Calculated properties

- 2H-MoSe2 (space group P63/mmc), Pb on Mo's site: HSE06 (remark: this charge state isn't settled) distance from the Pb atom to its nearest neighbour, Se (charge -4) 2.74 Å, displacement of the Pb atom from the lattice site (charge -4) 0.07 Å